Calculated properties

DFT (r2SCAN) run on Zn6MgCa3N6F2 (R3m) finished: bulk modulus B = 114 GPa
hybrid DFT (HSE06) run on Hg4As3P5 (P1) finished: calculated lowest direct bandgap = 1.38 eV
DFT (r2SCAN) run on BeTe (F-43m) finished: volumetric mass density = 4.99 g cm⁻³, formation energy ΔEcp relative to the most competing phases = -465 meV atom⁻¹, E_coh per atom = 3.50 eV atom⁻¹; vs expt.: density = 5.09 g/cm³, cohesive energy = 661 kJ/mol (heats of formation)
r2SCAN+rVV10 run on MgSb2Se2S2 (P63mc) finished: bulk modulus B = 41 GPa
DFT (r2SCAN) run on Mo2ZrN4 (Cc), (42-1)-oriented surface (remark: may be polar) finished: E_surf = 2.52 J/m²
hybrid DFT (HSE06) run on InLa3Po6 (Cmc21) finished: calculated band gap Eg = 1.09 eV
DFT (r2SCAN) run on Y3GeS2 (Immm), (103)-oriented surface finished: E_surf = 0.74 J/m²
r2SCAN+U run on WVCa2O6 (P21/c) finished: formation enthalpy = -2.85 eV atom⁻¹
r2SCANh run on InNa2SbS4 (R-3m) finished: calculated lowest direct bandgap = 2.27 eV, volumetric mass density = 3.91 g cm⁻³, formation energy ΔEcp relative to the most competing phases = 45 meV atom⁻¹
Boltzmann equation in the hybrid HSE06 run on CuLi6B4O10 (P-1) (remark: without scattering by spins) finished: max/min LTC anisotropy at 300 K (DFT-HSE06 + BTE) = 1.86, HSE06 lattice thermal conductivity along the least conductive direction at 300 K = 2.20 W/m·K, average lattice thermal conductivity at 300 K from the Boltzmann transport equation (HSE06) = 3.27 W/m·K
DFT (r2SCAN) run on Ti5HgB8 (Pmmm) finished: plasma energy ħω_p (r2SCAN) = 2.56 eV, 300 K resistivity of 8-nm-wide square nanowires calculated with the r²SCAN functional = 42.7 μΩ-cm, ρph(77 K) from Ziman's formula with r2SCAN = 1.67 μΩ-cm, τ_Drude (300 K, r2SCAN) = 29.8 fs, temperature coefficient of the phonon-limited resistivity at 300 K in r2SCAN = 0.487 % per K, resistivity anisotropy ρ_max/ρ_min (r2SCAN) = 2.14
a learned potential, on a structure that the potential relaxed and DFT didn't run on RuGd2ON2 (Imm2) finished: MLIP-relaxed volume (no DFT relaxation) = 13.26 Å3/atom, energy of formation ΔEf from a machine-learned interatomic potential at the geometry optimized with that potential rather than DFT = -1.713 eV atom⁻¹, ML-potential decomposition energy (negative if stable, structure relaxed by the potential and not by DFT) = 145 meV atom⁻¹